First-principles data

PET-MAD-S 1.6+D3(BJ) (machine-learned potential) run on InGa2Al3P6 [R3], on the lattice of InGa2Al3As6 finished: shear modulus (Hill average) = 42.07 GPa, Young's modulus (Hill average) = 98.99 GPa, elastic constant C11 = 113.5 GPa, elastic constant C12 = 27.68 GPa, elastic constant C13 = 13.13 GPa, elastic constant C33 = 124.3 GPa
DFT (LDA) run on tetragonal BaMgO2 [P4/mmm] finished: shear modulus (Hill average) = 51.66 GPa, Young's modulus (Hill average) = 132.5 GPa, elastic constant C11 = 160.0 GPa, elastic constant C12 = 80.04 GPa, elastic constant C13 = 59.77 GPa, elastic constant C33 = 194.1 GPa
SevenNet-0 (machine-learned potential) run on monoclinic Co3Cu2Al [C2/m] finished: shear modulus (Hill average) = 53.38 GPa, Young's modulus (Hill average) = 144.1 GPa, Poisson's ratio (Hill average) = 0.349, longitudinal speed of sound in a polycrystal = 5.385 km/s, transverse speed of sound in a polycrystal = 2.590 km/s, elastic Debye temperature = 384.0 K
DFT (PBEsol) run on InSc3N4 [R3m] finished: shear modulus (Hill average) = 45.41 GPa, Young's modulus (Hill average) = 123.4 GPa, elastic constant C11 = 228.1 GPa, elastic constant C12 = 116.5 GPa, elastic constant C13 = 96.99 GPa
rigid-ion Morse (force field) run on Sr3Sc2O6 [I4/mmm] finished: shear modulus (Hill average) = 45.42 GPa, Young's modulus (Hill average) = 119.2 GPa, elastic constant C11 = 188.5 GPa, elastic constant C12 = 127.3 GPa, elastic constant C13 = 46.43 GPa, elastic constant C33 = 159.6 GPa
PET-OMat-S+D3(BJ) (machine-learned potential) run on tetragonal ordered Rb0.5K0.5Br0.5I0.5 [P4/mmm] finished: shear modulus (Hill average) = 6.41 GPa, Young's modulus (Hill average) = 16.54 GPa, elastic constant C11 = 22.20 GPa, elastic constant C12 = 15.04 GPa, elastic constant C13 = 3.00 GPa, elastic constant C33 = 32.24 GPa
MACE-MPA-0 (machine-learned potential) run on rhombohedral ordered Ge0.25Sn0.75S1.75Se0.25 [R3m] finished: shear modulus (Hill average) = 27.23 GPa, Young's modulus (Hill average) = 68.09 GPa, elastic constant C11 = 79.68 GPa, elastic constant C12 = 23.96 GPa, elastic constant C13 = 25.10 GPa, elastic constant C33 = 104.2 GPa
PET-OMat-S (machine-learned potential) run on trigonal LuScS2 [P-3m1] finished: shear modulus (Hill average) = 52.45 GPa, Young's modulus (Hill average) = 133.9 GPa, elastic constant C11 = 150.8 GPa, elastic constant C12 = 63.80 GPa, elastic constant C13 = 79.44 GPa, elastic constant C33 = 151.8 GPa